Simulation summary

compound, symmetry, case, method, remark, ⁷³Ge isotropic HF parameter a [MHz], ⁷³Ge anisotropic hf coupling A_aniso (A∥ = A_iso + 2A_aniso) [MHz]
diamond-cubic Ge, Fd-3m, "Au on Ge's site, at the measured lattice, charge 0, spin 1/2, about Cs symmetry, nucleus: Ge with 4 Ge at 2.45 Å, 4.0 Å from the atom with the most spin, mean of 2 alike", DD-PBE0 on HSE06 geometries, "sensitive to the k-mesh; rough, as it's sensitive to the k-mesh; the isotropic part lacks core polarization", -6.08, -2.04